OsYB2 in Pnma, orthorhombic by r2SCAN → density 10.03 g/cm³, energy above competing phases -5 meV/atom, cohesive energy 6.78 eV/atom, states at Fermi level 0.36 per eV per atom
Ru2Co2Tb2CaSrSi4 in P2221, orthorhombic by r2SCAN → density 6.03 g/cm³, states at Fermi level 0.533 per eV per atom
B2 iron monosilicide by r2SCAN → density 6.87 g/cm³, energy above competing phases 7 meV/atom, cohesive energy 4.94 eV/atom, states at Fermi level 0.13 per eV per atom [measured: FeSi (cubic, P213): density 6.1 g/cm³ (298 K)]
K2MgGe in Cmcm by r2SCAN → density 2.09 g/cm³, energy above competing phases 43 meV/atom, cohesive energy 1.99 eV/atom
Hg2Ag7 in P-3m1, trigonal by r2SCAN → density 11.45 g/cm³, energy above competing phases 43 meV/atom, cohesive energy 2.29 eV/atom, states at Fermi level 0.27 per eV per atom
Na2Ba4C12H7 in P-3m1 by r2SCAN+rVV10 → density 3.46 g/cm³, energy above competing phases 18 meV/atom, cohesive energy 5.10 eV/atom, states at Fermi level 0.18 per eV per atom
Ta3Ti2HfYN10 in Amm2, orthorhombic by r2SCAN → density 8.34 g/cm³, energy above competing phases 90 meV/atom, cohesive energy 6.86 eV/atom
Ir8In7K15O30 in P-1, triclinic by r2SCAN → density 6.93 g/cm³, energy above competing phases 42 meV/atom, cohesive energy 4.28 eV/atom
YBaS2 in R-3m, rhombohedral by r2SCAN → density 4.65 g/cm³, energy above competing phases 15 meV/atom, cohesive energy 5.35 eV/atom, states at Fermi level 0.37 per eV per atom
AlFe5B4 in Pmmm, orthorhombic by r2SCAN → density 6.44 g/cm³, energy above competing phases 19 meV/atom, cohesive energy 5.44 eV/atom, states at Fermi level 0.33 per eV per atom
HfNiLa2O6 in P21/c, monoclinic by r2SCAN → density 7.79 g/cm³, energy above competing phases 12 meV/atom, cohesive energy 6.85 eV/atom
2Ha-tantalum diselenide by r2SCAN+D4 → density 8.29 g/cm³, energy above competing phases -72 meV/atom, states at Fermi level 0.44 per eV per atom [measured: density 8.669 g/cm³ (2H)]
Al2Te2Se in Pm, monoclinic by r2SCAN+rVV10 → density 4.34 g/cm³, energy above competing phases 35 meV/atom, cohesive energy 3.68 eV/atom
elpasolite CrKCs2F6 by r2SCAN+U → density 4.30 g/cm³, energy above competing phases -45 meV/atom
Bi2SrO4 in P42/mbc, tetragonal by r2SCAN+rVV10 → density 6.32 g/cm³, energy above competing phases 135 meV/atom, cohesive energy 4.40 eV/atom [measured: Bi2SrO4 (C2/m): density 7.392 g/cm³ (from XRD lattice parameters)]
Pt3NiMo4 in Pmmn, orthorhombic by r2SCAN → density 14.59 g/cm³, energy above competing phases 15 meV/atom, cohesive energy 5.76 eV/atom, states at Fermi level 0.72 per eV per atom